{"compound": "Pt2Ni2GeSi3", "space_group": "Pm", "system": "+1.6% biaxial strain in the (001) plane, other dimensions held", "method": "DFT (PBE)", "electronic density of states near the Fermi level (within about 0.2 eV) [states/eV per atom]": 0.316}
{"compound": "ZnAl2GeO6", "space_group": "P-6m2", "system": "at 3 GPa", "method": "LAK", "electronic density of states near the Fermi level (within about 0.2 eV) [states/eV per atom]": 0.071}
{"compound": "In2AgZn intermetallic", "space_group": "No. 225", "method": "r2SCAN meta-GGA", "electronic density of states near the Fermi level (within about 0.2 eV) [states/eV per atom]": 0.390, "mean Fermi velocity ⟨vF⟩ [10⁵ m/s]": 14.45, "elastic stiffness c11 [GPa]": 44.13, "elastic stiffness c12 [GPa]": 61.71, "elastic stiffness c44 [GPa]": -1.96}
{"compound": "WC-type MoP", "system": "(10-10) plane strained biaxially by -2%", "method": "r2SCAN meta-GGA", "electronic density of states near the Fermi level (within about 0.2 eV) [states/eV per atom]": 0.380, "mean Fermi velocity ⟨vF⟩ [10⁵ m/s]": 6.335, "E(ε) − E(0) [meV per atom]": 18.47, "mean biaxial stress (tension positive) [GPa]": -10.23}
{"compound": "OsBC", "space_group": "No. 187", "method": "DFT (PBE)", "electronic density of states near the Fermi level (within about 0.2 eV) [states/eV per atom]": 0.672, "mean Fermi velocity ⟨vF⟩ [10⁵ m/s]": 5.312}
{"compound": "beta-NiZn", "space_group": "No. 221", "method": "PBE+SOC", "electronic density of states near the Fermi level (within about 0.2 eV) [states/eV per atom]": 0.608, "mean Fermi velocity ⟨vF⟩ [10⁵ m/s]": 4.647}
{"compound": "PbLaNi2S6", "space_group": "Fm-3m", "method": "r2SCAN meta-GGA", "electronic density of states near the Fermi level (within about 0.2 eV) [states/eV per atom]": 0.581}
{"compound": "PbSnPF", "space_group": "No. 38", "method": "PW91", "electronic density of states near the Fermi level (within about 0.2 eV) [states/eV per atom]": 0.245, "mean Fermi velocity ⟨vF⟩ [10⁵ m/s]": 5.252}
{"compound": "ordered Ta0.25Nb0.75N", "space_group": "No. 187", "method": "optB86b-vdW", "electronic density of states near the Fermi level (within about 0.2 eV) [states/eV per atom]": 0.081}
{"compound": "vanadium chromium hydride (VCrH)", "space_group": "No. 8", "system": "under biaxial strain of +4.5% in the (001) plane, other dimensions fixed", "method": "WC", "electronic density of states near the Fermi level (within about 0.2 eV) [states/eV per atom]": 0.666, "mean Fermi velocity ⟨vF⟩ [10⁵ m/s]": 2.692}
{"compound": "Pt2ZnCoO4", "space_group": "P2/m", "system": "-3% biaxial strain in the (100) plane", "method": "rev-vdW-DF2", "electronic density of states near the Fermi level (within about 0.2 eV) [states/eV per atom]": 0.573}
{"compound": "HgZn2Sn intermetallic", "space_group": "No. 216", "system": "3 GPa", "method": "PBE+D3(BJ)", "remark": "doubtful", "electronic density of states near the Fermi level (within about 0.2 eV) [states/eV per atom]": 0.356}
{"compound": "Zn3Bi2 intermetallic", "space_group": "No. 224", "method": "r2SCAN meta-GGA", "electronic density of states near the Fermi level (within about 0.2 eV) [states/eV per atom]": 0.223}
{"compound": "FeB-type TiSi", "system": "(001) plane strained biaxially by +2.4%", "method": "DFT (PBE)", "remark": "doubtful", "electronic density of states near the Fermi level (within about 0.2 eV) [states/eV per atom]": 0.317}
{"compound": "hafnium tungsten tantalum silicide (HfWTa2Si4)", "space_group": "No. 6", "method": "DFT (PBE)", "electronic density of states near the Fermi level (within about 0.2 eV) [states/eV per atom]": 0.480}
{"compound": "TiTaSiGe", "space_group": "No. 47", "method": "WC", "electronic density of states near the Fermi level (within about 0.2 eV) [states/eV per atom]": 0.530}
{"compound": "molybdenum rhenium sulfide (MoReS4)", "system": "2D form, +1.5% in-plane biaxial strain", "method": "DFT-LDA", "electronic density of states near the Fermi level (within about 0.2 eV) [states/eV per atom]": 0.525, "E(ε) − E(0) [meV per atom]": 4.759, "mean in-plane 2D stress (positive = tensile) [N/m]": 1.642}
{"compound": "Zr3Ta3Pb4", "space_group": "Amm2", "method": "r2SCAN meta-GGA", "electronic density of states near the Fermi level (within about 0.2 eV) [states/eV per atom]": 0.489}
{"compound": "In4S3Te3", "space_group": "C2/m", "method": "PBE+D3(BJ)", "electronic density of states near the Fermi level (within about 0.2 eV) [states/eV per atom]": 0.175}
{"compound": "Li3SeS2", "space_group": "No. 123", "method": "PW91", "electronic density of states near the Fermi level (within about 0.2 eV) [states/eV per atom]": 0.312}
{"compound": "Co3Cu intermetallic", "space_group": "No. 123", "method": "DFT (PBE)", "electronic density of states near the Fermi level (within about 0.2 eV) [states/eV per atom]": 1.058, "mean Fermi velocity ⟨vF⟩ [10⁵ m/s]": 2.940, "spin polarization near the Fermi level [%]": -70.58, "largest on-site spin moment [Bohr magnetons]": 1.648}
{"compound": "LaNiBN", "space_group": "No. 129", "system": "under biaxial strain of +3% in the (100) plane, other dimensions fixed", "method": "r2SCAN meta-GGA", "electronic density of states near the Fermi level (within about 0.2 eV) [states/eV per atom]": 0.455}
{"compound": "AgCuAl intermetallic", "space_group": "No. 12", "system": "(001) plane strained biaxially by +3%", "method": "PBEsol+D3(BJ)", "electronic density of states near the Fermi level (within about 0.2 eV) [states/eV per atom]": 0.240}
{"compound": "Li5In4 intermetallic", "space_group": "No. 164", "system": "uniaxial [11-20] strain of +1.6%", "method": "DFT (PBEsol)", "electronic density of states near the Fermi level (within about 0.2 eV) [states/eV per atom]": 0.168, "E(ε) − E(0) [meV per atom]": 0.801, "stress along the uniaxial loading direction (positive for tension) [GPa]": 1.014}
{"compound": "Sn2GeGa5", "space_group": "No. 156", "method": "optB88-vdW", "electronic density of states near the Fermi level (within about 0.2 eV) [states/eV per atom]": 0.440}
{"compound": "ordered Hf0.5Ti0.5Si2", "space_group": "No. 38", "system": "uniaxial [100] strain of +1%", "method": "DFT (PBEsol)", "electronic density of states near the Fermi level (within about 0.2 eV) [states/eV per atom]": 0.234, "E(ε) − E(0) [meV per atom]": 1.121, "stress along the uniaxial loading direction (positive for tension) [GPa]": 2.490}
{"compound": "hafnium tantalum carbide (HfTaC2)", "space_group": "No. 166", "method": "DFT (PBEsol)", "electronic density of states near the Fermi level (within about 0.2 eV) [states/eV per atom]": 0.277, "mean Fermi velocity ⟨vF⟩ [10⁵ m/s]": 7.494}
{"compound": "Mg2FeO6", "system": "sheet", "method": "BLYP", "electronic density of states near the Fermi level (within about 0.2 eV) [states/eV per atom]": 0.587, "largest on-site spin moment [Bohr magnetons]": 2.306}
{"compound": "nickel palladium silicide (NiPdSi2)", "space_group": "No. 4", "method": "DFT (PBEsol)", "electronic density of states near the Fermi level (within about 0.2 eV) [states/eV per atom]": 0.301}
{"compound": "NbSiC2", "space_group": "No. 160", "system": "[1-100], [11-20] shear strain component = +2.25%", "method": "DFT (PBE)", "electronic density of states near the Fermi level (within about 0.2 eV) [states/eV per atom]": 0.467, "mean Fermi velocity ⟨vF⟩ [10⁵ m/s]": 3.315, "E(ε) − E(0) [meV per atom]": 2.475, "τ_shear [GPa]": 2.815}
{"compound": "rhenium molybdenum oxide (ReMoO6)", "space_group": "No. 25", "method": "DFT (PBE)", "electronic density of states near the Fermi level (within about 0.2 eV) [states/eV per atom]": 0.151}
{"compound": "zirconium cobalt nickel silicide (ZrCoNiSi2)", "space_group": "No. 119", "method": "DFT (PBEsol)", "electronic density of states near the Fermi level (within about 0.2 eV) [states/eV per atom]": 0.706, "spin polarization near the Fermi level [%]": 9.85, "largest on-site spin moment [Bohr magnetons]": 0.353}